Calculated properties

monoclinic AlFe2Pt3 (No. 12)
functional: DFT (r2SCAN)
formation energy: -0.59 eV/atom

tetragonal Cu3PdSb2 (No. 99)
functional: DFT (r2SCAN)
formation energy: -0.09 eV/atom

Li2Ga2GeS6 (Fdd2)
functional: hybrid DFT (HSE06)
formation energy: -0.92 eV/atom

trigonal Al4Ba5Ge2O7 (No. 163)
functional: DFT (r2SCAN)
formation energy: -2.41 eV/atom